HSE12s predicts that Zn4Sn3GeN8 (P1, no. 1) has a volume of 12.8 Å³/atom.
TPSSh predicts that GeAs4STe6 (P-3m1, no. 164) has a calculated smallest direct gap of 0.650 eV.
r²SCAN gives CaAg2Ge (R-3m, no. 166) a density of 6.296 g/cm³, a mean distance to the nearest neighbour of 2.795 Å, a lattice constant a of 4.578 Å, a lattice constant c of 14.32 Å and a mean distance from the Ge site to its 6 nearest neighbours of 2.719 Å.
vdW-DF3-opt2 gives LaYInGa (P4mm, no. 99) a volume of 26.0 Å³/atom.
r²SCAN gives YAlN2 (P3m1, no. 156) a lattice constant a of 3.464 Å, a lattice constant c of 5.482 Å, a density of 4.194 g/cm³, a mean distance to the nearest neighbour of 1.978 Å, a shortest distance from Al to its first shell of neighbours of 1.850 Å and a longest distance from Al to its first shell of neighbours of 2.061 Å.
HSE predicts that Y2Si2O7 (P21/m) has a calculated band gap of 7.09 eV.
r²SCAN predicts that Sc2TaNbO8 (P2, no. 3) (remark: doubtful) has a hole mass (harmonic mean over directions) of 2.566 m_e.
r2SCAN+SOC predicts that gray antimony (Sb) (-1.5% biaxial strain in the (10-10) plane) has a density of states within about 0.2 eV of the Fermi level of 0.056 states/eV per atom.
WC gives BaCa2Bi2 (P-3m1, no. 164) a hole mass (harmonic mean over directions) of 0.308 m_e.
PET-OMat-S (machine-learned potential) predicts that RuGaGe (F-43m, no. 216) has a volume of 17.2 Å³/atom.
HSE gives α-quartz germania (P3121, no. 152) (+1.6% uniaxial strain along [1-100]) a calculated smallest direct gap of 5.507 eV. Experiment gives unstrained GeO2 (hexagonal, quartz type, P3121) a band gap of 6.6 eV.
r2SCAN+rVV10 predicts that CsNaLi4AsP (Pmm2) (remark: doubtful) has a hole mass (harmonic mean over directions) of 0.490 m_e.
r²SCAN gives tetragonal SRO (I4/mcm, no. 140) (+0.5% biaxial strain in the (110) plane) (remark: without LO-TO splitting) a highest zone-center phonon of 641 cm-1.
r²SCAN gives NaMg2AlS4 (I-42m) (+2.4% biaxial strain in the (100) plane, other dimensions held) (remark: without LO-TO splitting) a highest zone-center phonon of 419 cm-1.
r2SCAN+D3(BJ) gives SnBrI3 (P21, no. 4) a bulk modulus of 5 GPa.
r²SCAN gives HgZn4Te5 (I-4m2) a calculated band gap of 1.14 eV.
r2SCAN+D3(BJ) gives InGa3Te3Se (P3m1, no. 156) (-0.75% biaxial strain in the (0001) plane) a lowest optical phonon at the zone centre (negative if imaginary) of 16.45 cm⁻¹.
r²SCAN predicts that YbHgSn (P63mc) (+1% biaxial strain in the (0001) plane) has an energy relative to the unstrained cell of 2.070 meV/atom and a mean in-plane stress, positive in tension of 1.246 GPa.
GW (G0W0@PBE) gives ZnTe (P-3m1) a calculated band gap of 1.72 eV. Experiment gives ZnTe (cubic, F-43m) a band gap of 2.25 eV (300 K).
PET-MAD-S 1.6 (machine-learned potential) predicts that Rb2SeCl4I2 (I4/mmm) has a highest zone-centre vibration of the computed cell of 258.4 cm⁻¹.
LDA predicts that WCu2Ni (Pmmm, no. 47) (on the lattice of WPt2Ni) has a density of states within about 0.2 eV of the Fermi level of 0.832 states/eV per atom and a mean Fermi velocity of 2.897 10⁵ m/s.
vdW-DF3-opt2 predicts that TiFeCoGa (F-43m) has a volume of 11.9 Å³/atom.
r2SCAN+SOC gives Fr2WOCl5 (I4mm, no. 107) (at 2 GPa) a volume of 27.9 Å³/atom.
r²SCAN gives CoCrN2 (P63mc, no. 186) (on the lattice of CoMoN2) a lowest optical phonon at the zone centre (negative if imaginary) of 70.18 cm⁻¹.
HSE03 gives SrSn2Se3 (P-3m1) (on the lattice of CaSn2Se3) a calculated smallest direct gap of 0.487 eV.
AK13 gives CaO3 (Aea2) (+1% biaxial strain in the (001) plane) a mean electronic relative permittivity of 2.728 and a long-wavelength refractive index (mean over directions) of 1.652.
PET-OMat-S (machine-learned potential) predicts that TiAg (Pmma, no. 51) (+2.4% biaxial strain in the (010) plane) has an energy relative to the unstrained cell of 4.850 meV/atom and a mean in-plane stress, positive in tension of 2.208 GPa.
HSE06+D3(BJ) gives Hf2PTe2 (C2/m, no. 12) a calculated band gap of 0.00 eV.
r²SCAN predicts that InGa2Al3As4BiSb (Cm) (remark: doubtful: the gap is so narrow that the bands may be inverted) has a hole mass (harmonic mean over directions) of 0.133 m_e.
GGA-PBEsol gives Ca2HfS4 (I4/mmm, no. 139) a volume of 23.8 Å³/atom.
GGA-PBEsol predicts that Ga2SiO5 (Pnnm) has a volume of 11.7 Å³/atom.
HSE gives Cd2Hg2ZnSe5 (R3m, no. 160) a calculated smallest direct gap of 0.598 eV.